Calculated properties

orthorhombic HfZr2Rh2NiAl3 (010) in Amm2, 18.2 Å thick film by r2SCAN+rVV10 → theoretical band gap 0.00 eV
tetragonal Cd3SnS4 in P4/mmm, neutral Cd vacancy (site 2 of 2), calculated in a cell of 32 atoms by OFR2 → density of states N(E) averaged over approximately EF ± 0.4 eV 0.182 states/eV per atom